{"formula": "barium hydride (BaH2)", "sg": "Fm-3m", "case": "Sr replacing Ba, on 1 of 16 sublattice sites", "xc": "SevenNet-l3i5 (machine-learned potential)", "ΔE_sub [eV]": 0.06}